1. H_i near the SiO2/4H-SiC interface on the polar c-plane faces, 1.5 Å into the amorphous SiO2 from interface 2, the C face, (000-1), of 4H-SiC against SiO2, bonded to 2 O at charge +1, bonded to 1 O at charge -1: HISS (remark: one site in one model; a metastable level in HSE06; the H stays a proton, with its electrons on the stack's own atoms; the same calculation in HSE06 missed its lab check) +1/0 trap level above the valence band edge of 4H-SiC 2.38 eV